Simulation summary

| crystal | system | method | remark | segregation energy from its most stable site in bulk Mo (negative if bound) [eV] |
|---|---|---|---|---|
| C interstitial at the asymmetric Σ23 (5 -14 3)/(-5 -13 6) grain boundary in bcc Mo (40.5° misorientation) | site ranked 43 of 82 by stability with a machine-learned interatomic potential (1 = most stable), 0.66 solute atoms/nm² | r2SCAN meta-GGA | not checked against measurements | -1.21 |